{"compound": "ZrVBr6", "space_group": "P-31m", "system": "at 3 GPa", "method": "SevenNet-l3i5+D3(BJ) (machine-learned potential)", "highest zone-centre vibration of the computed cell [cm⁻¹]": 291.9}
{"compound": "Tl2PtBr4Cl2", "space_group": "I4/mmm", "method": "GGA-PBEsol", "highest zone-centre vibration of the computed cell [cm⁻¹]": 331.4}
{"compound": "Ca3Al3Si2TaO14", "space_group": "P321", "method": "HSE", "highest zone-centre vibration of the computed cell [cm⁻¹]": 1008}
{"compound": "Ca2YSe3", "space_group": "C2/m", "method": "MACE-MPA-0 (machine-learned potential)", "highest zone-centre vibration of the computed cell [cm⁻¹]": 194.6}
{"compound": "InGa3PSb3", "space_group": "Pmm2", "method": "r²SCAN", "highest zone-centre vibration of the computed cell [cm⁻¹]": 324.7}
{"compound": "Sr7MgSi4", "space_group": "P-43m", "method": "GGA-PBEsol", "highest zone-centre vibration of the computed cell [cm⁻¹]": 235.3}
{"compound": "MgZnO2", "space_group": "I-42d", "method": "HSE", "highest zone-centre vibration of the computed cell [cm⁻¹]": 551.8}
{"compound": "KLaS2", "space_group": "R-3m", "method": "GGA-PBEsol", "highest zone-centre vibration of the computed cell [cm⁻¹]": 246.1}